## orthorhombic RuN2 in Pnnm, Au_{Ru} center, sublattice concentration 1/8
optPBE-vdW results
energy of substitution: 2.37 eV

## trigonal Be3HgZn2Te6 in P3m1, P_{Te} center (next to 3 Be and 1 Zn), sublattice concentration 1/18
PBEsol results
energy of substitution: 0.90 eV

## hexagonal Ni3In in P6_3/mmc, Al_{In} center, sublattice concentration 1/6
OFR2 results
remark: doubtful: it includes the strain energy of another functional's geometry
energy of substitution: -1.09 eV

## monoclinic La4SbAs2Te in P2/m, Se_{Te} center, sublattice concentration 1/4
r2SCAN results
energy of substitution: -0.69 eV

## rhombohedral Ba5La3S8 in R-3m, Sr_{Ba} center (site 2 of 3), sublattice concentration 1/10
SG4 results
remark: doubtful: it includes the strain energy of another functional's geometry
energy of substitution: -0.18 eV

## 6H-Ba4Ta2O9 in P6_3/m, S_{O} center (5-fold site), sublattice concentration 1/18
r2SCAN+D3(BJ)-ATM results
energy of substitution: 2.84 eV

## KYTe2 in R-3m, I substituting for Te, 1 in 14
PBEsol results
energy of substitution: 0.16 eV

## hexagonal Mg7Sb in P-6m2, Ag_{Mg} center (site 2 of 3), sublattice concentration 1/42
optB88-vdW results
remark: doubtful: it includes the strain energy of another functional's geometry
energy of substitution: -0.32 eV

## chalcopyrite ZnSiP2, Ge_{Si} center, sublattice concentration 1/8
PET-MAD-S 1.6 (machine-learned potential) results
energy of substitution: 0.46 eV

## zircon-type BiVO4, P_{Bi} center, sublattice concentration 1/6
r2SCAN results
energy of substitution: 0.85 eV

## TaIr3Al2 in P4/mmm, Ni substituting for Al, 1 in 8
PBEsol results
energy of substitution: 2.40 eV

## cubic YZr3N4 in Pm-3m, Ta_{Zr} center, sublattice concentration 1/12
PET-OMAD-S (machine-learned potential) results
energy of substitution: 1.73 eV

## MnAl12 in Im-3, Ga substituting for Al, 1 in 24
r2SCAN results
energy of substitution: 0.10 eV

## paraelectric SbSI, Cd_{Sb} center, sublattice concentration 1/8
r2SCAN+D4 results
energy of substitution: 0.55 eV

## Ga2Al3N5 in Imm2, Cd substituting for Ga, 1 in 10
SevenNet-l3i5 (machine-learned potential) results
energy of substitution: 3.29 eV

## monoclinic Ba2AgIn2 in C2/m, Mg_{In} center (3-fold site), sublattice concentration 1/12
r2SCAN results
energy of substitution: 0.92 eV

## stannite Cu2HgSiTe4 in I-42m, Cl substituting for Te, 1 in 16
PBEsol results
energy of substitution: 0.31 eV

## orthorhombic WPt2 in Immm, Y_{Pt} center, sublattice concentration 1/18
r2SCAN results
energy of substitution: 1.84 eV

## tetragonal RhPtGa4 in P4/mmm, Al_{Ga} center, sublattice concentration 1/16
PBEsol results
energy of substitution: -0.41 eV

## monoclinic Hf2SnGeO8 in Pm, F_{O} center (site 5 of 8), sublattice concentration 1/16
PBEsol results
energy of substitution: 0.48 eV

## monoclinic CdZn3S2Se2 in Cm, In_{Cd} center, sublattice concentration 1/4
HSE06 results
remark: doubtful: it includes the strain energy of another functional's geometry
energy of substitution: 1.56 eV

## trigonal RhSn in P-3m1, Cu_{Rh} center, sublattice concentration 1/18
HSE06 results
energy of substitution: 1.02 eV

## trigonal Pd2SbTe3 in P-3, Sn_{Sb} center, sublattice concentration 1/6
HSE06 results
energy of substitution: -0.19 eV

## orthorhombic SnSi3CGe3 in Amm2, In_{Si} center (4-fold site), sublattice concentration 1/12
LDA results
remark: doubtful: it includes the strain energy of another functional's geometry
energy of substitution: -0.84 eV

## triclinic Ga6N2PAs3 in P1, C_{N} center (site 2 of 2), sublattice concentration 1/4
LDA results
remark: doubtful: it includes the strain energy of another functional's geometry
energy of substitution: 2.12 eV

## rhombohedral NaCa3RuO6 in R-3c, Ir_{Ru} center, sublattice concentration 1/4
PBEsol results
remark: not the ground state; doubtful
energy of substitution: 0.84 eV

## monoclinic Ge4S2SeTe in Cc, I_{Te} center, sublattice concentration 1/4
r2SCAN+rVV10 results
energy of substitution: 0.51 eV

## Fe13Ge3 in Pm-3m, Ag substituting for Fe (site 2 of 4), 1 in 26
PBEsol results
energy of substitution: 1.57 eV

## cubic Ni3Si in Pm-3m, In_{Ni} center, sublattice concentration 1/24
HSE06 results
energy of substitution: 1.47 eV

## kusachiite (Bi2CuO4), Zn_{Bi} center, sublattice concentration 1/8
PBEsol results
remark: not the ground state; doubtful
energy of substitution: 0.64 eV

## tetragonal Ag3Cu in P4/nmm, Zn_{Ag} center (site 3 of 3), sublattice concentration 1/24
HSE06 results
energy of substitution: -0.26 eV

## tetragonal BaNb4O6 in P4/mmm, H_{O} center (6-fold site), sublattice concentration 1/24
r2SCAN results
energy of substitution: 4.25 eV